Calculated properties

Crystal	Symmetry	System	Functional	Result
ordered TiGe$_{0.25}$Si$_{0.75}$	P2$_{1}$/m, monoclinic	-	r2SCAN	magnetic moment 0.00 μB/atom
Ga$_{3}$Co$_{2}$La$_{3}$O$_{12}$	Ia-3d, cubic	-	r2SCAN	shear modulus 77 GPa; Young's modulus 200 GPa
germania(401)	C2/m, monoclinic	-	r2SCAN	surface energy 1.11 J/m2
LaTlSe$_{2}$	R-3m, rhombohedral	temperature: 600, bands: hse06, carriers: holes, doping: 19	phonons at Γ and the response to a field (r2SCAN+rVV10)	static permittivity, as AMSET was given it 19.6; polar phonon's effective energy 19 meV